When SrHg(SeO3)2 (P21/c, No. 14) is calculated with r2SCAN, the magnetic moment per atom is 0.0 μ_B/atom. When La4I9Br3 (Pm, No. 6) is calculated with HSE06, the calculated bandgap energy is 2.7 eV. When semi-Heusler copper manganese antimonide is calculated with PBE, the E_f is 0.1 eV/atom. When CsRbKSb (F-43m, No. 216) is calculated with r2SCAN+rVV10, the magnetic moment per atom is 0.0 μ_B/atom. When LuZrNS (R3m, No. 160) is calculated with PBE, the calculated bandgap energy is 0.0 eV. When Mg3Sn (Pm-3m) is calculated with r2SCAN, the density ρ is 3.60 g/cm3, the atomization energy per atom is 2.24 eV/atom and the D(EF) is 0.338 per eV per atom. When LiGeBO3 (P-1) is calculated with HSE06, the calculated bandgap energy is 3.8 eV. We ran r2SCAN+U on nickel chromite (NiCr2O4) (Imma, No. 74) (remark: the magnetic order is undecided) and found that its magnetic moment per atom is 0.0 μ_B/atom. Experiment gives NiCr2O4 (phase not stated) a saturation moment per atom of 0.043 μB (4.2 K, at 7400 Oe, saturation magnetisation). When potassium lutetium sulfide (KLuS2) (R-3m, No. 166) is calculated with r2SCAN, the magnetic moment per atom is 0.0 μ_B/atom. We ran r2SCAN+U+rVV10 on VF4 (Fdd2) and found that its magnetic moment per atom is 0.0 μ_B/atom. When lithium zinc thiophosphate (LiZnPS4) (I-4, No. 82) is calculated with r2SCAN+rVV10, the E_f is -0.8 eV/atom. When Na3Li4Cu2Br11 (P-1, No. 2) is calculated with r2SCAN, the largest atomic magnetic moment is 0.49 μB, the magnetization is 0.00 T and the energy gain of the FM state over the most stable alternative spin configuration is -12 meV per magnetic atom. When BaHgO2 (R-3m) is calculated with HSE06, the E_f is -1.7 eV/atom. We ran HSE06 on Na2CaBi2O5 (P1) and found that its calculated bandgap energy is 2.9 eV. We ran r2SCAN on NdMnNi3B (P6/mmm, No. 191) and found that its E_f is -0.4 eV/atom. When protactinium monocarbide (PaC) (Fm-3m, No. 225) is calculated with r2SCAN, the magnetic moment per atom is 0.0 μ_B/atom. When KIrBi4 (I4/mcm) is calculated with r2SCAN, the mean atomic volume is 32 Å^3/atom. We ran PBEsol+U+V (U and V by linear response) on NiTiO2F2 (I41md, No. 109) (element: Ni) and found that its maximum local magnetic moment (PBEsol+U+V) is 1.72 μB. We ran the free ion's multiplets on ytterbium oxyselenide (Yb2O2Se) (P-3m1, No. 164) and found that its theoretical free-ion effective moment per f ion at 300 K is 4.5 μB. We ran r2SCAN on MnCoZnGe (F-43m, No. 216) and found that its magnetic moment per atom is 1.0 μ_B/atom. We ran r2SCAN on SrOs2O6 (C2/m, No. 12) and found that its density ρ is 8.07 g/cm3, its signed distance to the hull of all other phases (positive above) is 19 meV per atom and its atomization energy per atom is 5.56 eV/atom. We ran PBE on GdPa2Sb3 (P63/mmc, No. 194) and found that its density ρ is 9.00 g/cm3, its signed distance to the hull of all other phases (positive above) is 109 meV per atom, its atomization energy per atom is 4.91 eV/atom and its D(EF) is 2.13 per eV per atom. When MnPa2O6 (C2/c) is calculated with r2SCAN+U, the mean atomic volume is 13 Å^3/atom. When KDy2NiO5 (C2/m, No. 12) is calculated with r2SCAN, the density ρ is 7.15 g/cm3, the signed distance to the hull of all other phases (positive above) is 27 meV per atom and the D(EF) is 0.05 per eV per atom.